Simulation summary

tetragonal Fe1 Ni1 Pd2 (No. 123), +2% biaxial (001) strain at constant perpendicular cell length / DFT (LDA) / orbital moment of the most magnetic element 0.101 μB